Calculated properties

1. Mo$_4$Mn$_5$CrNi$_2$ (C2/m): DFT-r2SCAN mean distance d$_{avg}$ of the 6 nearest atoms from the Ni site 2.386 Å
2. AuNiS$_2$ (C2/c): DFT-PBEsol mean distance d$_{avg}$ of the 6 nearest atoms from the Ni site 2.271 Å
3. Ba4NiP (P2/m): DFT-r2SCAN mean distance d$_{avg}$ of the 6 nearest atoms from the Ni site 3.131 Å